Calculated properties

At the DFT (PBE) level, the (010) surface of LiAg3Pd2H4 [Amm2] (6.9 Å film) shows a density of states N(E) averaged over approximately E_F ± 0.2 eV of 0.154 states/eV per atom. According to AM05, an alpha-Si2W(001) slab (11.7 Å film) (remark: doubtful: it includes the strain energy of another functional's geometry) has an E_surf of 2.97 J m⁻².